With PBE+D3(BJ), we obtain for nevskite (BiSe) (P-3m1, #164) (-4.5% biaxial strain parallel to (0001), zero out-of-plane strain) (remark: doubtful) an E(ε) − E(0) of 45.29 meV per atom.